Relaxed structures from a DFT study of O at the Σ9 (114)[1-10] symmetric tilt grain boundary in fcc Rh

They can include metastable forms and reference structures, such as a clean host or a free molecule. Learned potentials proposed many of the starting structures, and made any amorphous part.

A bicrystal and its third vector (ORh216), relaxed in r2SCAN:
217
Lattice="10.7498 0 0 5.3749 11.4019 0.0013 0 0.0028 24.5762" pbc="T T T"
Rh 3.361 2.852 0.065
Rh 6.047 2.851 0.063
Rh 8.732 2.852 0.065
Rh 11.422 2.851 0.066
Rh 6.047 10.675 0.644
Rh 8.733 10.675 0.645
Rh 14.109 10.675 0.645
Rh 11.422 10.677 0.656
Rh 3.36 6.326 1.091
Rh 6.047 6.323 1.093
Rh 8.733 6.326 1.091
Rh 11.422 6.33 1.091
Rh 2.018 1.372 1.716
Rh 4.704 1.374 1.716
Rh 7.389 1.374 1.716
Rh 10.076 1.372 1.716
Rh 2.014 4.129 2.223
Rh 4.701 4.124 2.233
Rh 7.391 4.124 2.234
Rh 10.078 4.128 2.223
Rh 6.046 8.624 2.242
Rh 8.734 8.624 2.246
Rh 11.421 8.626 2.25
Rh 14.108 8.624 2.246
Rh 6.047 11.06 3.182
Rh 8.748 11.059 3.181
Rh 11.421 11.067 3.201
Rh 14.096 11.059 3.181
Rh 4.703 6.624 3.385
Rh 7.391 6.624 3.385
Rh 10.078 6.625 3.385
Rh 12.766 6.625 3.385
Rh 3.363 2.263 3.836
Rh 6.047 2.265 3.838
Rh 8.73 2.263 3.835
Rh 11.422 2.266 3.834
Rh 4.704 9.169 4.442
Rh 7.389 9.169 4.442
Rh 10.077 9.168 4.455
Rh 12.766 9.169 4.455
Rh 3.362 4.731 4.659
Rh 6.046 4.722 4.653
Rh 8.73 4.732 4.659
Rh 11.421 4.728 4.657
Rh 2.024 0.365 5.301
Rh 4.707 0.367 5.329
Rh 7.387 0.368 5.33
Rh 10.07 0.365 5.301
Rh 6.047 7.225 5.643
Rh 8.729 7.242 5.637
Rh 11.422 7.237 5.642
Rh 14.115 7.242 5.637
Rh 4.709 2.847 6.124
Rh 7.384 2.847 6.124
Rh 2.038 2.853 6.099
Rh 10.055 2.853 6.099
Rh 6.047 9.84 6.624
Rh 8.73 9.87 6.649
Rh 11.421 9.872 6.649
Rh 14.113 9.87 6.649
Rh 4.706 5.326 6.932
Rh 7.387 5.326 6.932
Rh 10.069 5.344 6.917
Rh 12.775 5.344 6.918
Rh 0.672 0.867 7.471
Rh 3.367 0.959 7.591
Rh 6.047 0.96 7.615
Rh 8.728 0.959 7.591
Rh 4.705 7.926 7.839
Rh 7.389 7.926 7.839
Rh 10.074 7.937 7.838
Rh 12.77 7.937 7.837
Rh 11.422 3.589 8.314
Rh 3.369 3.43 8.401
Rh 6.047 3.42 8.412
Rh 8.724 3.431 8.401
Rh 7.4 10.468 8.93
Rh 10.073 10.475 8.921
Rh 12.77 10.475 8.921
Rh 15.443 10.469 8.93
Rh 3.359 6.023 9.076
Rh 6.047 6.018 9.078
Rh 8.734 6.023 9.076
Rh 11.421 6.053 9.08
O 11.422 1.831 9.197
Rh 4.745 1.571 10.034
Rh 7.352 1.571 10.034
Rh 6.047 8.451 10.051
Rh 8.738 8.454 10.055
Rh 11.423 8.469 10.056
Rh 14.107 8.454 10.055
Rh 2.181 1.497 10.367
Rh 9.915 1.498 10.369
Rh 4.701 4.293 10.536
Rh 7.393 4.293 10.536
Rh 10.072 4.301 10.55
Rh 12.771 4.302 10.55
Rh 11.421 10.764 11.226
Rh 6.047 10.689 11.281
Rh 8.757 10.701 11.276
Rh 14.087 10.701 11.276
Rh 3.359 6.386 11.619
Rh 6.046 6.387 11.617
Rh 8.733 6.386 11.619
Rh 11.421 6.391 11.615
Rh 3.368 2.917 12.302
Rh 6.046 2.896 12.26
Rh 8.723 2.916 12.302
Rh 11.421 2.921 12.301
Rh 4.699 8.516 12.383
Rh 7.393 8.516 12.383
Rh 10.082 8.517 12.385
Rh 12.759 8.517 12.385
Rh 2.014 0.733 12.989
Rh 4.71 0.746 12.955
Rh 7.382 0.746 12.955
Rh 10.078 0.732 12.989
Rh 4.707 5.114 13.415
Rh 7.385 5.114 13.415
Rh 10.076 5.112 13.418
Rh 12.766 5.112 13.418
Rh 6.046 10.028 14.038
Rh 8.735 10.033 14.03
Rh 11.421 10.033 14.021
Rh 14.106 10.033 14.03
Rh 2.018 2.794 14.58
Rh 4.71 2.798 14.566
Rh 7.383 2.798 14.566
Rh 10.075 2.794 14.58
Rh 6.047 7.304 14.576
Rh 8.734 7.293 14.555
Rh 11.422 7.288 14.57
Rh 14.111 7.293 14.555
Rh 2.016 0.352 15.519
Rh 4.704 0.353 15.499
Rh 7.389 0.353 15.499
Rh 10.077 0.352 15.519
Rh 3.359 4.796 15.706
Rh 6.047 4.796 15.705
Rh 8.734 4.796 15.706
Rh 11.421 4.797 15.706
Rh 4.701 9.153 16.165
Rh 7.393 9.153 16.164
Rh 10.081 9.152 16.158
Rh 12.764 9.152 16.159
Rh 3.363 2.246 16.769
Rh 6.046 2.245 16.771
Rh 8.73 2.245 16.769
Rh 11.421 2.248 16.77
Rh 4.702 6.691 16.981
Rh 7.389 6.691 16.982
Rh 10.076 6.691 16.984
Rh 12.765 6.691 16.984
Rh 8.737 11.038 17.645
Rh 11.42 11.04 17.642
Rh 14.104 11.038 17.645
Rh 6.046 11.036 17.65
Rh 2.016 4.188 17.956
Rh 4.703 4.188 17.955
Rh 7.39 4.188 17.955
Rh 10.077 4.188 17.956
Rh 6.046 8.567 18.45
Rh 8.735 8.568 18.447
Rh 11.421 8.567 18.449
Rh 14.107 8.568 18.447
Rh 2.016 1.537 18.951
Rh 4.703 1.537 18.953
Rh 7.388 1.537 18.953
Rh 10.076 1.537 18.951
Rh 3.36 6.095 19.252
Rh 6.046 6.094 19.252
Rh 8.733 6.095 19.252
Rh 11.421 6.093 19.253
Rh 7.391 10.442 19.922
Rh 10.078 10.443 19.92
Rh 12.765 10.443 19.919
Rh 15.452 10.442 19.922
Rh 3.359 3.476 20.136
Rh 6.046 3.477 20.137
Rh 8.733 3.476 20.136
Rh 11.421 3.476 20.136
Rh 4.701 7.983 20.731
Rh 7.39 7.983 20.731
Rh 10.077 7.984 20.731
Rh 12.764 7.984 20.731
Rh 0.671 0.933 21.203
Rh 3.358 0.933 21.204
Rh 6.046 0.931 21.207
Rh 8.734 0.933 21.204
Rh 4.702 5.375 21.383
Rh 7.39 5.375 21.383
Rh 10.077 5.375 21.383
Rh 12.764 5.375 21.383
Rh 2.015 2.937 22.339
Rh 4.701 2.937 22.338
Rh 7.391 2.937 22.338
Rh 10.077 2.938 22.339
Rh 6.046 9.838 22.352
Rh 8.734 9.839 22.355
Rh 11.42 9.837 22.355
Rh 14.107 9.839 22.356
Rh 3.359 7.091 22.849
Rh 6.047 7.091 22.848
Rh 8.734 7.091 22.849
Rh 11.422 7.089 22.848
Rh 2.016 0.644 23.496
Rh 4.704 0.642 23.498
Rh 7.389 0.642 23.498
Rh 10.078 0.644 23.496
Rh 4.703 4.996 23.92
Rh 7.39 4.996 23.92
Rh 10.079 4.994 23.921
Rh 12.765 4.994 23.921
Rh 4.702 8.543 24.52
Rh 7.391 8.543 24.52
Rh 10.08 8.544 24.52
Rh 12.763 8.544 24.52

A bicrystal and its third vector (ORh54), relaxed in r2SCAN:
55
Lattice="2.6874 0 0 0 11.4019 0.0025 -0.0001 0.0053 24.801" pbc="T T T"
Rh 0.672 2.871 0.038
Rh 0.672 10.675 0.607
Rh 0.672 6.319 1.097
Rh 2.016 1.378 1.674
Rh 2.016 4.135 2.217
Rh 0.672 8.63 2.231
Rh 0.672 11.063 3.141
Rh 2.016 6.642 3.393
Rh 0.672 2.261 3.799
Rh 2.016 9.184 4.435
Rh 0.672 4.741 4.646
Rh 2.016 0.352 5.274
Rh 0.672 7.278 5.655
Rh 2.016 2.856 6.047
Rh 0.672 9.83 6.65
Rh 2.016 5.373 6.904
Rh 0.672 0.845 7.494
Rh 2.016 7.933 7.902
Rh 0.672 3.557 8.302
Rh 2.016 10.421 9.025
Rh 0.672 6.011 9.11
O 0.672 1.807 9.218
Rh 0.672 8.399 10.166
Rh 2.016 4.212 10.563
Rh 2.016 1.416 10.663
Rh 0.673 10.574 11.501
Rh 0.672 6.273 11.667
Rh 0.672 3.029 12.503
Rh 2.016 8.377 12.564
Rh 2.016 0.744 13.16
Rh 2.016 5.214 13.63
Rh 0.672 10.021 14.188
Rh 2.016 2.814 14.758
Rh 0.672 7.324 14.807
Rh 2.016 0.366 15.709
Rh 0.672 4.808 15.904
Rh 2.016 9.182 16.35
Rh 0.672 2.259 16.954
Rh 2.016 6.709 17.186
Rh 0.672 11.056 17.849
Rh 2.016 4.199 18.156
Rh 0.672 8.586 18.644
Rh 2.016 1.56 19.148
Rh 0.672 6.108 19.451
Rh 2.016 10.461 20.115
Rh 0.672 3.496 20.338
Rh 2.016 7.999 20.924
Rh 0.672 0.954 21.399
Rh 2.016 5.395 21.584
Rh 2.016 2.958 22.541
Rh 0.672 9.856 22.551
Rh 0.672 7.114 23.044
Rh 2.016 0.656 23.687
Rh 2.016 5.023 24.123
Rh 2.016 8.545 24.732
